Calculated properties

Calculations on vulcanite cupric telluride (r2SCAN structure, axes a < b < c) with r²SCAN (remark: without dispersion, so weakly bound layers or chains may lie too far apart; the lattice has imaginary phonons at 295 K in one or more functionals) yield a Fermi velocity averaged over the Fermi surface of 9.03 ×10⁵ m/s.
Calculations on CaPd2Ge2 in I4/mmm (r2SCAN structure) with GGA-PBEsol yield a Fermi velocity averaged over the Fermi surface of 6.46 ×10⁵ m/s.
Calculations on NiCaGe in P4/nmm, no. 129 (r2SCAN structure) with r²SCAN yield a Fermi velocity averaged over the Fermi surface of 4.38 ×10⁵ m/s.
With r²SCAN, we obtain for HfMo2 in P63/mmc (r2SCAN structure) a Fermi velocity averaged over the Fermi surface of 5.02 ×10⁵ m/s.
With r²SCAN with spin–orbit coupling, we obtain for B2 RhGa in Pm-3m (r2SCAN structure) a Fermi velocity averaged over the Fermi surface of 8.08 ×10⁵ m/s.
With HSE, we obtain for NiMo₃B₃ in Cmcm, no. 63 (r2SCAN structure, axes a < b < c) a Fermi velocity averaged over the Fermi surface of 5.43 ×10⁵ m/s.
With HSE, we obtain for Cr3Si-type SnMo₃ (r2SCAN structure) a Fermi velocity averaged over the Fermi surface of 6.91 ×10⁵ m/s.
Calculations on Ag₄SrSb₂ in R-3m, no. 166 (r2SCAN structure) with GGA-PBEsol yield a Fermi velocity averaged over the Fermi surface of 6.55 ×10⁵ m/s.
With GGA-PBEsol, we obtain for SnAuLi₂ in F-43m, no. 216 (r2SCAN structure) a Fermi velocity averaged over the Fermi surface of 10.9 ×10⁵ m/s.
Calculations on LaNiZn in P-62m (r2SCAN structure) with r²SCAN with spin–orbit coupling yield a Fermi velocity averaged over the Fermi surface of 3.90 ×10⁵ m/s.
Calculations on SnGaSr in P6₃/mmc, no. 194 (r2SCAN structure) with GGA-PBEsol yield a Fermi velocity averaged over the Fermi surface of 5.13 ×10⁵ m/s.
Calculations on SrPd2Ge2 in I4/mmm (r2SCAN structure) with r²SCAN yield a Fermi velocity averaged over the Fermi surface of 6.82 ×10⁵ m/s.